First-principles data

At the DFT-r2SCAN level, Hf₃SnO₈ (P2, #3) shows an aa component of the lattice thermal conductivity tensor at 300 K (BTE with r2SCAN force constants) of 13.00 W/(m·K), a lattice thermal cond. κ_latt ∥ b (T = 300 K, r2SCAN, Boltzmann eq.) of 8.48 W/(m·K), a lattice thermal conductivity along the c axis at 300 K (BTE, r2SCAN) of 12.72 W/(m·K), a phonon mean free path at 50% cumulative lattice thermal conductivity at 300 K (BTE, r2SCAN) of 58.5 nm, an average LTC at 300 K excluding isotope scattering, from r2SCAN Boltzmann transport calculations of 11.48 W/(m·K) and a proportion of heat-carrying phonon scattering due to four-phonon interactions in an r2SCAN BTE calculation at 300 K of 3.0 %.
At the DFT-r2SCAN level, AgSnF₆ (P1̄, #2) (remark: without scattering by spins) shows an aa component of the lattice thermal conductivity tensor at 300 K (BTE with r2SCAN force constants) of 2.87 W/(m·K), a lattice thermal cond. κ_latt ∥ b (T = 300 K, r2SCAN, Boltzmann eq.) of 2.10 W/(m·K), a lattice thermal conductivity along the c axis at 300 K (BTE, r2SCAN) of 3.44 W/(m·K), an average LTC at 300 K excluding isotope scattering, from r2SCAN Boltzmann transport calculations of 2.64 W/(m·K) and a maximum directional lattice thermal conductivity at 300 K from the Boltzmann transport equation with r2SCAN of 3.51 W/(m·K).
According to DFT-r2SCAN, CaAlF5 (P21/c) has an aa component of the lattice thermal conductivity tensor at 300 K (BTE with r2SCAN force constants) of 2.18 W/(m·K), a lattice thermal cond. κ_latt ∥ b (T = 300 K, r2SCAN, Boltzmann eq.) of 2.52 W/(m·K), a lattice thermal conductivity along the c axis at 300 K (BTE, r2SCAN) of 3.52 W/(m·K), a phonon mean free path at 50% cumulative lattice thermal conductivity at 300 K (BTE, r2SCAN) of 5.2 nm, an average LTC at 300 K excluding isotope scattering, from r2SCAN Boltzmann transport calculations of 2.70 W/(m·K) and a proportion of heat-carrying phonon scattering due to four-phonon interactions in an r2SCAN BTE calculation at 300 K of 19.6 %.
According to DFT-r2SCAN, Ag2GaAlSe2S2 (C2) has an aa component of the lattice thermal conductivity tensor at 300 K (BTE with r2SCAN force constants) of 0.66 W/(m·K), a lattice thermal cond. κ_latt ∥ b (T = 300 K, r2SCAN, Boltzmann eq.) of 0.48 W/(m·K), a lattice thermal conductivity along the c axis at 300 K (BTE, r2SCAN) of 0.72 W/(m·K), a phonon mean free path at 50% cumulative lattice thermal conductivity at 300 K (BTE, r2SCAN) of 3.4 nm, an average LTC at 300 K excluding isotope scattering, from r2SCAN Boltzmann transport calculations of 0.58 W/(m·K) and a proportion of heat-carrying phonon scattering due to four-phonon interactions in an r2SCAN BTE calculation at 300 K of 24.3 %.
According to r²SCAN+rVV10, GaAlSnTe (Cc, #9) has an aa component of the lattice thermal conductivity tensor at 300 K (BTE with r2SCAN force constants) of 9.21 W/(m·K), a lattice thermal cond. κ_latt ∥ b (T = 300 K, r2SCAN, Boltzmann eq.) of 8.29 W/(m·K), a lattice thermal conductivity along the c axis at 300 K (BTE, r2SCAN) of 9.08 W/(m·K), a phonon mean free path at 50% cumulative lattice thermal conductivity at 300 K (BTE, r2SCAN) of 138.8 nm, an average LTC at 300 K excluding isotope scattering, from r2SCAN Boltzmann transport calculations of 8.80 W/(m·K) and a proportion of heat-carrying phonon scattering due to four-phonon interactions in an r2SCAN BTE calculation at 300 K of 11.4 %.
According to DFT-r2SCAN, pyrochlore Lu₂Sn₂O₇ has an aa component of the lattice thermal conductivity tensor at 300 K (BTE with r2SCAN force constants) of 2.41 W/(m·K), a lattice thermal cond. κ_latt ∥ b (T = 300 K, r2SCAN, Boltzmann eq.) of 2.41 W/(m·K), a lattice thermal conductivity along the c axis at 300 K (BTE, r2SCAN) of 2.41 W/(m·K), a phonon mean free path at 50% cumulative lattice thermal conductivity at 300 K (BTE, r2SCAN) of 18.5 nm, an average LTC at 300 K excluding isotope scattering, from r2SCAN Boltzmann transport calculations of 2.42 W/(m·K) and a proportion of heat-carrying phonon scattering due to four-phonon interactions in an r2SCAN BTE calculation at 300 K of 17.7 %.
According to r²SCAN+rVV10, half-Heusler ErNiBi has an aa component of the lattice thermal conductivity tensor at 300 K (BTE with r2SCAN force constants) of 12.91 W/(m·K), a lattice thermal cond. κ_latt ∥ b (T = 300 K, r2SCAN, Boltzmann eq.) of 12.91 W/(m·K), a lattice thermal conductivity along the c axis at 300 K (BTE, r2SCAN) of 12.91 W/(m·K), a phonon mean free path at 50% cumulative lattice thermal conductivity at 300 K (BTE, r2SCAN) of 39.2 nm, an average LTC at 300 K excluding isotope scattering, from r2SCAN Boltzmann transport calculations of 13.04 W/(m·K) and a proportion of heat-carrying phonon scattering due to four-phonon interactions in an r2SCAN BTE calculation at 300 K of 6.2 %.
According to r²SCAN+rVV10, Hg₂Cd₂ZnTe₅ (I4̄m2, #119) has an aa component of the lattice thermal conductivity tensor at 300 K (BTE with r2SCAN force constants) of 0.86 W/(m·K), a lattice thermal cond. κ_latt ∥ b (T = 300 K, r2SCAN, Boltzmann eq.) of 0.86 W/(m·K), a lattice thermal conductivity along the c axis at 300 K (BTE, r2SCAN) of 0.52 W/(m·K), a phonon mean free path at 50% cumulative lattice thermal conductivity at 300 K (BTE, r2SCAN) of 7.6 nm, an average LTC at 300 K excluding isotope scattering, from r2SCAN Boltzmann transport calculations of 0.76 W/(m·K) and a proportion of heat-carrying phonon scattering due to four-phonon interactions in an r2SCAN BTE calculation at 300 K of 37.9 %.
At the r²SCAN+rVV10 level, BaAu₂GeSe₄ (I222, #23) shows an aa component of the lattice thermal conductivity tensor at 300 K (BTE with r2SCAN force constants) of 1.45 W/(m·K), a lattice thermal cond. κ_latt ∥ b (T = 300 K, r2SCAN, Boltzmann eq.) of 0.47 W/(m·K), a lattice thermal conductivity along the c axis at 300 K (BTE, r2SCAN) of 1.02 W/(m·K), a phonon mean free path at 50% cumulative lattice thermal conductivity at 300 K (BTE, r2SCAN) of 9.8 nm, an average LTC at 300 K excluding isotope scattering, from r2SCAN Boltzmann transport calculations of 0.99 W/(m·K) and a proportion of heat-carrying phonon scattering due to four-phonon interactions in an r2SCAN BTE calculation at 300 K of 14.7 %.
According to DFT-r2SCAN, Lu₂ZrO₅ (Cmcm, #63) has an aa component of the lattice thermal conductivity tensor at 300 K (BTE with r2SCAN force constants) of 12.79 W/(m·K), a lattice thermal cond. κ_latt ∥ b (T = 300 K, r2SCAN, Boltzmann eq.) of 8.73 W/(m·K), a lattice thermal conductivity along the c axis at 300 K (BTE, r2SCAN) of 13.90 W/(m·K), a phonon mean free path at 50% cumulative lattice thermal conductivity at 300 K (BTE, r2SCAN) of 83.9 nm, an average LTC at 300 K excluding isotope scattering, from r2SCAN Boltzmann transport calculations of 11.84 W/(m·K) and a proportion of heat-carrying phonon scattering due to four-phonon interactions in an r2SCAN BTE calculation at 300 K of 5.5 %.
According to DFT-r2SCAN, Be₂SnGeP₄ (I4̄, #82) has an aa component of the lattice thermal conductivity tensor at 300 K (BTE with r2SCAN force constants) of 41.50 W/(m·K), a lattice thermal cond. κ_latt ∥ b (T = 300 K, r2SCAN, Boltzmann eq.) of 41.50 W/(m·K), a lattice thermal conductivity along the c axis at 300 K (BTE, r2SCAN) of 35.71 W/(m·K), a phonon mean free path at 50% cumulative lattice thermal conductivity at 300 K (BTE, r2SCAN) of 415.2 nm, an average LTC at 300 K excluding isotope scattering, from r2SCAN Boltzmann transport calculations of 47.14 W/(m·K) and a proportion of heat-carrying phonon scattering due to four-phonon interactions in an r2SCAN BTE calculation at 300 K of 5.2 %.
According to DFT-r2SCAN, monoclinic Cu₂GeS₃ has an aa component of the lattice thermal conductivity tensor at 300 K (BTE with r2SCAN force constants) of 6.18 W/(m·K), a lattice thermal cond. κ_latt ∥ b (T = 300 K, r2SCAN, Boltzmann eq.) of 5.95 W/(m·K), a lattice thermal conductivity along the c axis at 300 K (BTE, r2SCAN) of 6.14 W/(m·K), a phonon mean free path at 50% cumulative lattice thermal conductivity at 300 K (BTE, r2SCAN) of 136.5 nm, an average LTC at 300 K excluding isotope scattering, from r2SCAN Boltzmann transport calculations of 6.05 W/(m·K) and a proportion of heat-carrying phonon scattering due to four-phonon interactions in an r2SCAN BTE calculation at 300 K of 13.0 %. In the lab, it shows a thermal conductivity of 1.2 W/(m K) (polycrystal, 298 K).